DFT results

We ran r²SCAN+rVV10 on vacancy-compensated Mn-doped Pca2₁ ZrO<sub>2</sub>, Mn on 6.25% of cation sites and vacancies on 3.12% of O sites (cell and ions relaxed to zero stress, single Zr<sub>30</sub>Mn<sub>2</sub>O<sub>62</sub> SQS cell) and found that its effective coordination number of Mn is 5.5, its mean bond length of Mn is 2.164 Å, its effective coordination number of Zr is 6.6, its mean bond length of Zr is 2.139 Å, its effective coordination number of O is 3.4 and its mean bond length of O is 2.139 Å.